## ScZrRuGa (P4mm), Zr_Ga^{×} defect, 32-atom host supercell, chemical potentials taken from the elemental phases
HSE06 results
remark: doubtful: it includes the strain energy of another functional's geometry
defect formation enthalpy ΔHf: 2.04 eV

## TaNbO5 (P2/m), Nb_i^{×} defect, 28-atom host supercell, chemical potentials taken from the elemental phases
WC results
remark: doubtful: it includes the strain energy of another functional's geometry
defect formation enthalpy ΔHf: 0.26 eV

## ordered Zr0.4Ti0.6C (R-3m), Va_Ti^{×} defect (site 2 of 2), 40-atom host supercell, chemical potentials taken from the elemental phases
r²SCAN+D3(BJ)-ATM results
defect formation enthalpy ΔHf: 9.87 eV

## In7As5Sb2 (Cm), neutral Sb vacancy (site 1 of 2), 42-atom cell, from the pure elements
HSE06 results
remark: doubtful: it includes the strain energy of another functional's geometry
defect formation enthalpy ΔHf: 2.26 eV

## MgAu8Ga2 (P-1), Va_Ga^{×} defect, 33-atom host supercell, chemical potentials taken from the elemental phases
MS1 results
remark: doubtful: it includes the strain energy of another functional's geometry
defect formation enthalpy ΔHf: 0.88 eV

## rock-salt SrS, H_i^{×} defect, supercell of 32 atoms, under sulfur-rich conditions
r2SCAN results
defect formation enthalpy ΔHf: 2.00 eV

## ordered Sn0.25Si0.25Ge0.5 (Cm), Ge_Si^{×} defect (site 2 of 4), 32-atom host supercell, chemical potentials taken from the elemental phases
HSE06 results
defect formation enthalpy ΔHf: -0.07 eV

## SrLaAg2Ge2 (P-3m1), Va_Sr^{×} defect, 24-atom host supercell, chemical potentials taken from the elemental phases
HSE06 results
remark: doubtful: it includes the strain energy of another functional's geometry
defect formation enthalpy ΔHf: 3.95 eV

## SrMg7Al5 (Cm), Al_Mg^{×} defect (next to 4 Al, 9 Mg and 1 Sr), 26-atom host supercell, chemical potentials taken from the elemental phases
r2SCAN results
defect formation enthalpy ΔHf: 0.20 eV

## Ti2VMo5N4 (Pmm2), Va_Mo^{×} defect (site 1 of 5), 24-atom host supercell, chemical potentials taken from the elemental phases
r2SCAN results
defect formation enthalpy ΔHf: 2.43 eV

## Pd7Cu3 (C2/m), Va_Pd^{×} defect (site 1 of 4), supercell of 30 atoms, under palladium-rich conditions
SOGGA results
remark: doubtful: it includes the strain energy of another functional's geometry
defect formation enthalpy ΔHf: 1.79 eV

## Ba5Ca (Amm2), Va_Ca^{×} defect, supercell of 36 atoms, under calcium-rich conditions
PBEsol results
defect formation enthalpy ΔHf: 1.03 eV

## Ti5AlSb2 (C2/c), neutral Ti-on-Al antisite, 32-atom cell, from the pure elements
r2SCAN results
defect formation enthalpy ΔHf: 2.02 eV

## Si2CGe (Pmm2), Va_Ge^{×} defect (site 2 of 3), 48-atom host supercell, chemical potentials taken from the elemental phases
r2SCAN results
defect formation enthalpy ΔHf: -0.53 eV

## SrNiTeO6 (P312), H_i^{×} defect, 27-atom host supercell, chemical potentials taken from the elemental phases
PBEsol results
defect formation enthalpy ΔHf: -0.63 eV

## CaAu6Zn6 (C2/m), Va_Au^{×} defect (site 1 of 3), 26-atom host supercell, chemical potentials taken from the elemental phases
r2SCAN results
defect formation enthalpy ΔHf: 1.01 eV

## Co3PdN (Pm-3m), neutral Co-on-Pd antisite, 35-atom cell, from the pure elements
N12 results
remark: doubtful: it includes the strain energy of another functional's geometry
defect formation enthalpy ΔHf: 0.41 eV

## HfSnS2Te2 (P-3m1), Va_Sn^{×} defect, 24-atom host supercell, chemical potentials taken from the elemental phases
r²SCAN+D3(BJ) results
defect formation enthalpy ΔHf: 3.81 eV

## VMo (Fd-3m), Va_V^{×} defect, supercell of 32 atoms, under vanadium-rich conditions
OFR2 results
remark: doubtful: it includes the strain energy of another functional's geometry
defect formation enthalpy ΔHf: 3.46 eV

## TaRh2Ni (P4/mmm), Va_Ni^{×} defect, 32-atom host supercell, chemical potentials taken from the elemental phases
optPBE-vdW results
remark: doubtful: it includes the strain energy of another functional's geometry
defect formation enthalpy ΔHf: 2.03 eV

## Sn2Si4C3Ge3 (Pm), Va_Ge^{×} defect (site 2 of 3), 24-atom host supercell, chemical potentials taken from the elemental phases
LDA results
remark: doubtful: it includes the strain energy of another functional's geometry
defect formation enthalpy ΔHf: 0.67 eV

## TcF2Cl2 (Cmmm), Va_Cl^{×} defect, 30-atom host supercell, chemical potentials taken from the elemental phases
r²SCAN+SOC results
remark: doubtful: it includes the strain energy of another functional's geometry
defect formation enthalpy ΔHf: 2.64 eV

## In4NAs3 (Amm2), Va_As^{×} defect (site 2 of 2), 32-atom host supercell, chemical potentials taken from the elemental phases
PBEsol results
defect formation enthalpy ΔHf: 0.89 eV

## TaSn3Se8 (P-3m1), Se_Sn^{×} defect (site 1 of 2), 36-atom host supercell, chemical potentials taken from the elemental phases
rev-vdW-DF2 results
defect formation enthalpy ΔHf: 1.37 eV

## Mo2CrPtN (P4/mmm), Va_Mo^{×} defect, 30-atom host supercell, chemical potentials taken from the elemental phases
SOGGA11 results
remark: doubtful: it includes the strain energy of another functional's geometry
defect formation enthalpy ΔHf: 1.63 eV

## Sc5Pd2Au (I4/mcm), Pd_Sc^{×} defect (12-fold site), 32-atom host supercell, chemical potentials taken from the elemental phases
r²SCAN+SOC results
remark: doubtful: it includes the strain energy of another functional's geometry
defect formation enthalpy ΔHf: -0.26 eV

## LiTiNO (Pmmn), neutral O vacancy, 32-atom cell, from the pure elements
r2SCAN results
remark: doubtful
defect formation enthalpy ΔHf: 6.01 eV

## MgLaZnIn2 (I-4m2), Va_Zn^{×} defect, 25-atom host supercell, chemical potentials taken from the elemental phases
LDA results
remark: doubtful: it includes the strain energy of another functional's geometry
defect formation enthalpy ΔHf: 1.40 eV

## VTaO4 (I-4m2), Va_V^{×} defect, 30-atom host supercell, chemical potentials taken from the elemental phases
PBEsol results
defect formation enthalpy ΔHf: 1.85 eV

## V7Ge (I4/mmm), Va_V^{×} defect (site 1 of 3), supercell of 32 atoms, under germanium-rich conditions
PET-OMAD-S (machine-learned potential) results
defect formation enthalpy ΔHf: 1.29 eV

## TiMnAl2 (P4/mmm), C_i^{×} defect, 32-atom host supercell, chemical potentials taken from the elemental phases
HSE06 results
remark: doubtful: it includes the strain energy of another functional's geometry
defect formation enthalpy ΔHf: -0.34 eV

## Ra2CuPoO6 (Fm-3m), Po_Cu^{×} defect, 40-atom host supercell, chemical potentials taken from the elemental phases
PBEsol results
defect formation enthalpy ΔHf: -2.58 eV